Simulation summary

When Cr2N [Pbcn] is calculated with DFT-r2SCAN, the quadrupole coupling size (N) is 0.392 MHz and the highest NQR line (N) is 0.347 MHz.
When TiPt4 [P4/mmm] is calculated with DFT-r2SCAN (remark: metallic, and in good metals electrons carry most of the heat), the bulk over shear modulus is 2.48, the longitudinal sound speed is 4.65 km/s, the transverse sound speed is 2.38 km/s, the mean sound speed is 2.67 km/s, the Debye temperature is 321 K and the minimum lattice thermal conductivity is 0.86 W/(m K).
We ran DFT-r2SCAN on Mn₅Al₂SiB₂ [P4/mbm] and found that its magnetic moment is 0.87 μB/atom.
We ran r²SCAN+rVV10 shifted to the HSE06 gap on Cs8Br3Cl4F [C2/m] and found that its refractive index at long wavelengths is 1.59, its electronic permittivity is 2.53, its refractive index at 589 nm is 1.61, its birefringence at long wavelengths is 0.002, its birefringence at 589 nm is 0.002 and its Abbe number is 44.
When RbGaH₃ [Imm2] is calculated with DFT-r2SCAN, the quadrupole coupling size (Ga) is 18.5 MHz and the highest NQR line (Ga) is 9.26 MHz.
When LaY₂Pd₂Al₇ [R3̄m] is calculated with DFT-r2SCAN, the electrons per atom (filled shells, Pd 4d) is 9.3, the band centre from the Fermi level (filled shells, Pd 4d) is -3.57 eV, the electrons per atom (filled shells, Al 3p) is 2.2 and the band centre from the Fermi level (filled shells, Al 3p) is -3.05 eV.
We ran r²SCAN+rVV10 on C₄H₁₄I₆N₂Pb [P2₁/c] and found that its electrons per atom (filled shells, Pb 6p) is 1.6, its band centre from the valence band top (filled shells, Pb 6p) is -3.15 eV, its electrons per atom (filled shells, C 2p) is 3.0, its band centre from the valence band top (filled shells, C 2p) is -5.72 eV, its electrons per atom (filled shells, I 5p) is 5.3 and its band centre from the valence band top (filled shells, I 5p) is -1.37 eV.
We ran r²SCAN+rVV10 on Rb₂PdBi₂ [Cmcm] and found that its electron mass (along a) is 0.068 m_e, its electron mass (along c) is 0.68 m_e and its electron mass (along b) is 3.8 m_e.
We ran DFT-r2SCAN on CaAg2F8 [I422] and found that its distance to the next valence band is 0.09 eV.
We ran DFT-r2SCAN on Zr₃PtC [Cmcm] and found that its shear modulus is 80.2 GPa, its Young's modulus is 207 GPa, its Poisson ratio is 0.29, its density is 9.02 g/cm³, its hydrostatic bulk modulus is 164 GPa and its universal anisotropy index is 0.14.
We ran DFT-r2SCAN on Sc2O2(SeO3) [P21/c] and found that its electron density of states mass is 2.6 m_e, its effective density of conduction states at 300 K is 1e+20 per cm³, its distance to the next conduction band is 0.14 eV, its hole mass is 6.4 m_e, its hole density of states mass is 5.3 m_e and its effective density of valence states at 300 K is 3.1e+20 per cm³.
We ran DFT-r2SCAN on HfPt₅Si [P4/mmm] and found that its states at Fermi level with spin-orbit coupling is 0.14 per eV per atom and its cohesive energy with spin-orbit coupling is 6.20 eV/atom.